Computed values

As₆Ga₇P (I4̄m2), in the unit cell of Ga₇PSb₆ by MACE-MPA-0 (machine-learned potential) => lowest optical phonon frequency at Γ (imaginary shown as negative) 40.60 cm^-1